Q: What does HSE06+BSE give for MoAgLiO4 (I-4, no. 82)?
A: The binding energy of the lowest direct exciton is 1.463 eV, the energy of the lowest bright exciton is 3.186 eV and the refractive index at 589 nm with excitons is 2.011.

Q: What does HSE06+BSE give for calcium pyroniobate (C2/m, no. 12)?
A: The binding energy of the lowest direct exciton is 1.585 eV, the energy of the lowest bright exciton is 4.348 eV and the refractive index at 589 nm with excitons is 1.976.
In the lab, Ca2Nb2O7 (phase not stated) shows a refractive index of 2.17 (single crystal, greatest principal value).

Task: estimate the HSE06+BSE result for InAlCl6 (C2) (+1% biaxial strain in the (001) plane, other dimensions held).
Answer: binding energy of the lowest direct exciton 1.324 eV, energy of the lowest bright exciton 4.192 eV and refractive index at 589 nm with excitons 1.938

Q: What does HSE06+BSE give for WAlYO6 (P312, no. 149)?
A: The binding energy of the lowest direct exciton is 0.998 eV, the energy of the lowest bright exciton is 3.803 eV and the refractive index at 589 nm with excitons is 2.212.

Q: What does HSE06+BSE give for thortveitite-type scandium digermanate (C2/m, no. 12)?
A: The binding energy of the lowest direct exciton is 1.121 eV, the energy of the lowest bright exciton is 5.276 eV and the refractive index at 589 nm with excitons is 1.953.
When Sc2Ge2O7 (C2/m) is measured, the refractive index is 1.847.

Q: What does HSE06+BSE give for K3H2F (P-3m1, no. 164)?
A: The binding energy of the lowest direct exciton is 1.343 eV, the energy of the lowest bright exciton is 3.792 eV and the refractive index at 589 nm with excitons is 1.825.

Task: estimate the HSE06+BSE result for K2HOCl (P21/m, no. 11) (uniaxial [001] strain of +2%).
Answer: binding energy of the lowest direct exciton 1.321 eV, energy of the lowest bright exciton 4.144 eV and refractive index at 589 nm with excitons 1.681

Task: estimate the HSE06+BSE result for hafnon (hafnium(IV) silicate).
Answer: binding energy of the lowest direct exciton 1.173 eV, energy of the lowest bright exciton 6.455 eV and refractive index at 589 nm with excitons 1.934

Q: What does HSE06+BSE give for Ca2LaTaO6 (R-3) (+1.6% biaxial strain in the (0001) plane, other dimensions held) (remark: doubtful)?
A: The binding energy of the lowest direct exciton is 0.785 eV, the energy of the lowest bright exciton is 4.548 eV and the refractive index at 589 nm with excitons is 2.152.

Q: What does HSE06+BSE give for LiNbO3-type MgTiO3 (R3c)?
A: The binding energy of the lowest direct exciton is 1.036 eV, the energy of the lowest bright exciton is 4.307 eV and the refractive index at 589 nm with excitons is 2.239.
In experiments on MgTiO3 (geikielite (hexagonal), R-3), the refractive index is 2.19 (mean index).

Q: What does HSE06+BSE give for cubic ceric oxide ((110) in-plane biaxial strain of -4.5%, no out-of-plane cell relaxation) (remark: doubtful)?
A: The binding energy of the lowest direct exciton is 0.388 eV, the energy of the lowest bright exciton is 3.657 eV and the refractive index at 589 nm with excitons is 2.595.
When unstrained CeO2 (fluorite, Fm-3m) is measured, the refractive index is 2.2 (infrared).

Q: What does HSE06+BSE give for scandium orthotantalate (I-4m2, no. 119)?
A: The binding energy of the lowest direct exciton is 0.521 eV, the energy of the lowest bright exciton is 4.047 eV and the refractive index at 589 nm with excitons is 2.253.

Task: estimate the HSE06+BSE result for NbSc2LiO6 (R3, no. 146).
Answer: binding energy of the lowest direct exciton 1.137 eV, energy of the lowest bright exciton 4.587 eV and refractive index at 589 nm with excitons 2.213

Q: What does HSE06+BSE give for AuCuTlRbI4 (C2, no. 5)?
A: The binding energy of the lowest direct exciton is 1.273 eV and the energy of the lowest bright exciton is 2.617 eV.

Q: What does HSE06+BSE give for NbRb3O4 (Imm2, no. 44)?
A: The binding energy of the lowest direct exciton is 1.026 eV and the refractive index at 589 nm with excitons is 1.723.

Task: estimate the HSE06+BSE result for alpha-quartz SiO2 (P3221) (at 4 GPa).
Answer: binding energy of the lowest direct exciton 1.057 eV and refractive index at 589 nm with excitons 1.633
Measurements on SiO2 (quartz, P3121) at ambient pressure find a refractive index of 1.544 (at 589 nm, birefringent). Measurements on SiO2 (α-quartz, P3121) at ambient pressure find an exciton binding energy of 0.6 eV (single crystal, approximate, absorption edge minus first exciton peak).